First-principles data

Formula; Symmetry; System; Method; Ionization energy [eV]; experiment
Bi2Te3; R-3m, no. 166; sheet, 2-layer slab; optB88-vdW; 5.23; Bi2Te3 (R-3m): ionisation energy = 5.3 eV (photoemission threshold)